{"compound": "TiNb2Zn", "space_group": "P4/mmm", "method": "DFT (r2SCAN)", "remark": "elastically unstable", "C11 [GPa]": 142, "C12 [GPa]": 189, "C13 [GPa]": 118, "C33 [GPa]": 195, "C44 [GPa]": 79.0, "C66 [GPa]": 100}
{"compound": "TaVGe4", "space_group": "No. 12", "method": "DFT (r2SCAN)", "C11 [GPa]": 334, "C12 [GPa]": 83.8, "C13 [GPa]": 51.3, "C22 [GPa]": 246, "C23 [GPa]": 120, "C33 [GPa]": 284}
{"compound": "Ba2ZrTe4", "space_group": "P21/m", "method": "r²SCAN+rVV10", "C46 [GPa]": -4.7}
{"compound": "LiSrC3O3N3", "space_group": "C2/c", "method": "DFT (r2SCAN)", "C11 [GPa]": 150, "C12 [GPa]": 57.2, "C13 [GPa]": 36.6, "C22 [GPa]": 179, "C23 [GPa]": 25.4, "C33 [GPa]": 74.3}